Computed values

We ran r2SCANh on Co2PdSiO4 (Fmm2, No. 42) ((001)-plane biaxial strain: +3%) and found that its net spin moment is 0.75 μB per atom. We ran rev-vdW-DF2 on CuSbF6 (copper(I) hexafluoroantimonate) (R-3, No. 148) and found that its net spin moment is 0.01 μB per atom. We ran DFT (PBEsol) on BaFeO2H (P4/mmm, No. 123) and found that its net spin moment is 0.59 μB per atom. We ran DFT (r2SCAN) on Zr4WMn5 (P4/mmm, No. 123) (keeping the Ti4WMn5 lattice) and found that its net spin moment is 0.13 μB per atom. We ran DFT-LDA on Li2InNiF8 (Cmmm, No. 65) and found that its net spin moment is 0.08 μB per atom. We ran DFT (PBEsol) on Hf3FeIr2 (P4/mmm, No. 123) ((001)-plane biaxial strain: +2.4%) (remark: doubtful) and found that its net spin moment is 0.09 μB per atom. We ran PBEsol+SOC on MgLa2CoO6 (R-3) (+1.6% uniaxial strain along [0001]) and found that its net spin moment is 0.10 μB per atom. We ran hybrid DFT (HSE06) on Pt4PdNi5 (P4/mmm) and found that its net spin moment is 0.73 μB per atom.